trigonal SnSi₇ (P3m1), +3.6% [0001] uniaxial strain, lateral dimensions fixed; SCAN; calculated bandgap energy: 0.00 eV